Calculated properties

When the H-Zr pair (H_i–Zr_Hf) in baddeleyite-type HfO2 (net magnetization 0 μB (q = +1), 1 μB (q = 0)) is calculated with HSE06 hybrid DFT (remark: one charge is never the lowest (negative U); the host also self-traps holes; such values missed their lab check), the PL band width W(0 K) for hole capture by the 0 state is 0.54 eV.
We ran r2SCAN meta-GGA on Pca2₁ Hf0.5Zr0.5O2 with 6.25% Gd on cation sites, compensated by vacancies on 1.56% of O sites ((001) film, -3% biaxial strain, one Hf15Zr15Gd2O63 SQS, lowest-barrier unconstrained switching path found, 32 f.u.) (remark: not checked against measurements; the path passes a structure below both polar states) and found that its polarisation switching barrier is 23.9 meV per formula unit.
We ran r2SCAN+rVV10 on the reaction Si-N + HBr → Si-Br + H-N of one molecule with one Si-N bond in hydrogenated amorphous silicon carbon nitride (SiCN:H) with 39 at.% H (model composition Si36N22C28H54) (at one 1.77 Å bond picked as typical, with the attacked Si bonded to 3 N and 1 C, and the leaving N to 3 Si at angles of 118° and 122° to the bond, with the molecule beside it, before it reacts) (remark: the glass is a bond-switching model; the molecule is no longer intact at the start) and found that its Bader atomic charge Q of the attacked silicon centre is 2.99 e, its Bader effective charge of the departing N atom is -2.04 e, its QTAIM charge of the molecule's Br atom is -0.76 e and its AIM charge on the hydrogen atom being transferred is 0.46 e.
When GaN:Se (P6_3mc, N_Se = 9.2×10²⁰ cm⁻³, substitutional on 2.08% of the N sublattice) (neutral dopants in a periodic supercell, undoped r2SCAN lattice parameters, without SOC) is calculated with TASK on r2SCAN geometries (remark: not checked against measurements), the number of free electrons donated by each dopant atom is 1.
We ran LAK on r2SCAN geometries on an O atom (bonded to 3 In and 1 Zn; to 1 In and 2 Zn without the defect; 2.63 Å from the defect) at interstitial H (charge -1; as H on metal; nearest metals Zn at 1.6 Å, Zn at 1.7 Å, In at 3.0 Å, Zn at 3.3 Å and In at 3.4 Å) in indium zinc oxide (amorphous, 2 In per 1 Zn) (remark: such values missed their lab check; a learned potential made the glass; usually not the lowest form at this charge; the sign means little, as η is near 1) and found that its ¹⁷O quadrupolar coupling constant C_Q is 2.20 MHz.
We ran DFT-LDA on zirconium-doped zinc blende Al0.75Sc0.25N, 18.8% of cation sites, with vacancy compensation on 6.25% of cation sites (σ = 0, single SQS configuration, Al24Sc12Zr9N48) (remark: not checked against measurements) and found that its energy referenced to the wurtzite polymorph is 170.0 meV per formula unit.
We ran HSE06 on r2SCAN+rVV10 geometries on a bilayer van der Waals heterostructure of PtS2 on GaS in the antiparallel AbbA BaC configuration (stacking listed bottom to top, anions in uppercase, layers strained to a common in-plane lattice constant) (remark: not checked against measurements) and found that its calculated electronic band gap is 2.23 eV.
We ran ωB97M-V//ωB97X-D3(BJ) on gaseous PhEt (name: ethylbenzene) and found that its C 2p AO contribution to the ionized MO (vertical ionization) is 96 % and its root-mean-square radius of the orbital emptied on vertical ionisation is 1.9 Å.
When B substituting for Si at the coincidence interface of tetragonal WSi2(110) with Si-terminated 3C-SiC(111) (interfacial solute density of one atom per 0.71 nm², 4:9 surface cells in coincidence at 0.2°, SiC side strained by -1.7% and -2.5%) is calculated with r2SCAN meta-GGA (remark: not checked against measurements; an idealized interface, with no sites tried inside the SiC; includes a transfer of charge that parted faces wouldn't have), the FS segregation energy on the SiC side of the fracture with respect to substitutional solute in bulk WSi2 (negative favors segregation) is 0.59 eV.
When Sr-site-substituted SrTiO3 in the perovskite structure (1 Zn per 8 f.u.) (stress-free, space group Amm2, pseudocubic axes a ≤ b ≤ c, single domain at 0 K and fixed strain) is calculated with DFT-LDA (remark: the same calculation in r2SCAN+rVV10 missed its lab check; the cell is polar, so this may be a frozen ferroelectric's response; omits the quantum motion that keeps real SrTiO3 non-polar), the effective dielectric constant along the a axis over a ±1 MV/cm field range is 115, the electric-field-induced polarisation in the a direction at 1 MV/cm is 10.08 μC/cm2 and the stored energy density ∫E dP from 0 to 1 MV/cm along a is 4.56 J/cm³.
When the recoil ejection of F from the surface of fluorinated MgO(111), with 13.1 bridging F per nm² (outermost F atom with 3 F-Mg bonds to the surface, recoil along the outward surface normal, 0.91 nm² cell, 0 K) is calculated with RPBE on r2SCAN geometries (remark: not checked against measurements), the frozen-geometry removal energy E_rem of neutral F is 7.39 eV.
We ran PBEsol (partly with r2SCAN force constants) + T-matrix and Boltzmann transport on a Sb substitutional on Ga (SbGa) in ZnInGaO4 (R3m) (ordered model, charge q = 0, n_def = 1×10²⁰ cm⁻³) (remark: the same calculation in r2SCAN missed its lab check; the real, disordered material conducts heat much less well) and found that its average phonon-defect scattering rate at 0.5 THz is 0.096 ns⁻¹, its average phonon-defect scattering rate at 1 THz is 3.4 ns⁻¹, its average phonon-defect scattering rate at 1.5 THz is 140 ns⁻¹, its average phonon-defect scattering rate at 2 THz is 120 ns⁻¹, its average phonon-defect scattering rate at 3 THz is 52 ns⁻¹ and its average phonon-defect scattering rate at 4 THz is 42 ns⁻¹.
When the C-As pair (C_i–As_Si) in diamond cubic Si (Fd-3m) (charge 0, spin 1/2, about Cs symmetry, nucleus: Si with 4 Si at 2.32 to 2.36 Å, 3.32 Å from the atom with the most spin, mean of 2 alike) is calculated with PBEsol on HSE06 geometries (remark: sensitive to the k-mesh; the isotropic part lacks core polarization), the isotropic part of the ²⁹Si hyperfine tensor is -20.9 MHz and the ²⁹Si dipolar hyperfine coupling T (A∥ = a_iso + 2T) is -4.39 MHz.
We ran LAK on r2SCAN geometries on an O atom (bonded to 2 In, 1 Ga and 1 Zn; to 1 In, 1 Ga and 1 Zn without the defect; 3.67 Å from the defect) at an O vacancy (charge +2; the missing O was bonded to 1 In, 2 Ga and 1 Zn; nearest metals Ga at 1.9 Å, Ga at 2.2 Å, Zn at 2.3 Å, In at 2.7 Å and Ga at 3.0 Å) in amorphous In-Ga-Zn oxide (In:Ga:Zn = 2:3:1) (remark: such values missed their lab check; a learned potential made the glass) and found that its ¹⁷O quadrupolar coupling constant C_Q is 3.78 MHz.
When the gas-phase DEA process e⁻ + Ni(PF3) → Ni + PF3⁻ is calculated with PBE0-D3(BJ)//ωB97X-D3(BJ) (remark: not checked against measurements; the double hybrid and the other functionals disagree), the thermodynamic threshold energy at 0 K is 1.30 eV.
When a single Cl atom adsorbed on a suspended 2H-MoS2 monolayer is calculated with HSE06 hybrid DFT (remark: such sites, shapes and spins missed their lab check), the net magnetic moment from spin at q = +1 is 0.0 μB, the shortest Cl–S interatomic distance at charge +1 is 1.99 Å, the h_Cl above the outer atomic plane (q = +1) is 1.88 Å, the QB(Cl) at q = +1 is -0.14 e, the net magnetic moment from spin at q = 0 is 1 μB and the shortest Cl–S interatomic distance at charge 0 is 2.45 Å.
We ran r2SCAN meta-GGA on Al substituting for Hf in a stack of amorphous HfO2 sandwiched between TiN(001) electrodes, with 5.2 nm⁻² of excess O (3.1 Å from the electrode's outer plane at interface 1, in the amorphous HfO2, at a site bonded to 1 N + 7 O, 8.6×10¹³ per cm²) (remark: one site in one model; the defect moves or rebonds away from this site; includes a wider rearrangement of the stack; only its sign was checked against measurements) and found that its electron injection barrier shift (positive = EWF increase) is 0.08 eV.
We ran transition-state theory on r2SCAN+rVV10 on the etch step (*Ge)2Si(OH)2 + H2O(g) → (*Ge)Si(OH)3 + *GeH (H2O breaking the Si-Ge back bond; once the site has reacted with 1 H2O) on (2×1) Si0.5Ge0.5(100) with one hydrogen atom chemisorbed on each atom of the surface dimers (site: Si, initial bonds: O 1.64 Å, O 1.65 Å, Ge 2.38 Å, Ge 2.39 Å, bond broken: 2.38 Å, cell area: 1.22 nm²) (remark: this method missed its lab check on barriers; one random arrangement of the alloy) and found that its log10 of the forward rate per vacant site (s⁻¹) from the gas at a reactant partial pressure of 1 Torr and 25 °C is -9.3, its log10 of the forward rate per vacant site (s⁻¹) from the gas at a reactant partial pressure of 1 Torr and 250 °C is -4.6, its log10 of the forward rate per vacant site (s⁻¹) from the gas at a reactant partial pressure of 1 Torr and 600 °C is -2.0, its log₁₀ of the surface reaction rate constant k (s⁻¹) from the adsorbed state at 25 °C is -6.4, its log₁₀ of the surface reaction rate constant k (s⁻¹) from the adsorbed state at 250 °C is 1.4 and its log₁₀ of the surface reaction rate constant k (s⁻¹) from the adsorbed state at 600 °C is 5.6.
When loss of one H atom from adsorbed CHNH to the surface, forming CNH* and H*, on Si-terminated NbSi2(10-12) is calculated with rev-vdW-DF2 (remark: not checked against measurements), the reaction energy E_rxn, non-interacting separate adsorbates is -0.16 eV.
We ran r2SCAN+rVV10//rev-vdW-DF2 on the reaction AlH(CH3)2Cl* + TiCl3* → Ti(CH3)Cl3* + AlH(CH3)Cl* on Al-terminated γ-TiAl(110) (remark: this method puts whole depositions too far uphill; a bond is so stretched that an adsorbate may be little more than its pieces; the energy of spin polarization is rev-vdW-DF2's; the slab's lower magnetic state isn't used) and found that its reaction energy E_rxn, non-interacting separate adsorbates is -0.40 eV.
When CH3COOH(aq) + SiF3(NHSiH3)(aq) → SiF3(OC(O)(CH3))(aq) + SiH3(NH2)(aq) (1 M in pure H2O, no dissociation, no explicit solvent waters) is calculated with r2SCAN-D4/SMD//B3LYP-D4 (remark: checked against only a few measurements), the Gibbs free energy of reaction at 25 °C is 6.4 kJ/mol.
We ran HSE06 on HSE06+D3(BJ) geometries on an O atom (bonded to 3 Hf at 2.06 to 2.11 Å; 1.5 Å into the amorphous HfO2 from the interface) in a stack of HfO2 (amorphous) on WS2 (monolayer) (remark: one small model of the interface) and found that its ground-state intrinsic atomic orbital (IAO) charge on the oxygen atom is -0.79 e.
When an H atom (neighbours Ga at 1.62 Å (which has 3 O), Ga at 1.75 Å (4 O); nearest O at 2.53 and 2.58 Å) at an O vacancy holding one H (charge 0; as H on metal; the missing O was bonded to 2 Ga and 1 Zn; nearest metals Ga at 1.6 Å, Ga at 1.8 Å, Zn at 2.1 Å, Ga at 3.2 Å and Ga at 3.3 Å) in gallium zinc oxide (amorphous, 2 Ga per 1 Zn) is calculated with HSE06 on r2SCAN geometries (remark: not checked against measurements; a learned potential made the glass; this form is never the stable one in HSE06), the A_iso(¹H) is 1.1 MHz, the smallest-magnitude eigenvalue of the ¹H hyperfine matrix is 0.1 MHz, the principal hyperfine parameter Aii of ¹H (second largest in magnitude) is 0.5 MHz and the largest-magnitude eigenvalue of the ¹H hyperfine matrix is 2.6 MHz.
When the reaction EtOH → OEt* + H* (by O-H scission; EtOH = ethanol) on a-MoO3 with 4.1 OH/nm² (Mo native oxide model) (simulation cell cross-section 1.46 nm²) is calculated with r2SCAN+rVV10 (remark: not checked against measurements; one patch of a glass that a learned potential made), the reaction energy with the products still adsorbed, referenced to the separated reactants is -0.83 eV.